crystal, space group, case, method, result
rhombohedral Al4C3, R-3m, +3.6% biaxial strain in the (11-20) plane, HSE06+D3(BJ), calculated smallest direct gap 2.536 eV
Al3PAs2, "Imm2, #44", -0.5% axial strain in the [010] direction, PBEsol, atomic volume 22.0 Å³/atom